Within r²SCAN, for the best-conducting or the mean polarisation, tetragonal Ba3AgBi4O12 (I4/mmm) is found to have an energy of the lowest plasmon for the best-conducting or the mean polarisation of 1.62 eV. Within r²SCAN, for the best-conducting or the mean polarisation, Bi2GaO6 (P42/mnm) is found to have an energy of the lowest plasmon for the best-conducting or the mean polarisation of 1.15 eV. orthorhombic MgCo2Ti9I6 (Pmm2) (wavelength: 555, thickness: 200) was studied in r²SCAN, for the best-conducting or the mean polarisation (remark: above a zero of ε1 at 0.27 eV that is too damped to count), where its energy of the lowest plasmon for the best-conducting or the mean polarisation equals 16.36 eV. B2 HfCo (Pm-3m) was studied in r²SCAN+rVV10, for the best-conducting or the mean polarisation (remark: above a zero of ε1 at 1.37 eV that is too damped to count), where its energy of the lowest plasmon for the best-conducting or the mean polarisation equals 18.20 eV. Within r²SCAN+rVV10, for the best-conducting or the mean polarisation, K2Cu3Se3 (Cmcm) is found to have an energy of the lowest plasmon for the best-conducting or the mean polarisation of 1.75 eV. monoclinic Tm5S7 (C2/m) was studied in r²SCAN+rVV10, for the best-conducting or the mean polarisation, where its energy of the lowest plasmon for the best-conducting or the mean polarisation equals 1.28 eV. rhombohedral Cu3Zn2S5 (R3m) was studied in r²SCAN, for the best-conducting or the mean polarisation, where its energy of the lowest plasmon for the best-conducting or the mean polarisation equals 2.15 eV. monoclinic Cu24MgAl7S32 (Cm) was studied in r²SCAN, for the best-conducting or the mean polarisation, where its energy of the lowest plasmon for the best-conducting or the mean polarisation equals 2.00 eV. Within r²SCAN, for the best-conducting or the mean polarisation, tetragonal Li4Au2InSn (P4/mmm) is found to have an energy of the lowest plasmon for the best-conducting or the mean polarisation of 10.10 eV. Within r²SCAN, for the best-conducting or the mean polarisation, tetragonal HoCuAsO (P4/nmm) is found to have an energy of the lowest plasmon for the best-conducting or the mean polarisation of 1.86 eV. Within r²SCAN, for the best-conducting or the mean polarisation, rhombohedral Ta2Zn3Al14Si (R-3m) is found to have an energy of the lowest plasmon for the best-conducting or the mean polarisation of 16.77 eV. Within r²SCAN, for the best-conducting or the mean polarisation, rhombohedral Ti7Si4N13 (R-3m) is found to have an energy of the lowest plasmon for the best-conducting or the mean polarisation of 1.93 eV.